{"formula": "NH3 adsorbed on Ru(0001) precovered with 1.9 (MeCp) per nm²", "case": "1.59 nm² cell", "xc": "RPBE//rev-vdW-DF2", "remark": "the same calculation in rev-vdW-DF2 missed its lab check on clean surfaces; the clean surface's cell may differ in width", "change in E_ads with respect to the pristine surface (positive = less strongly bound) [eV]": 0.36}